First-principles data

Crystal & System & Method & Remark & Adsorption energy, defined as E(adsorbate/surface) − E(surface) − E(free adsorbate) [eV] \\
\hline
CO2 on the (101) surface of α-cristobalite SiO2 carrying 4.9 Si–CH3 groups per nm² & coverage 0.61 per nm², intact & r2SCAN+rVV10 & not checked against measurements; at best metastable, as a reacted form is lower in r2SCAN+rVV10 & -0.25 \\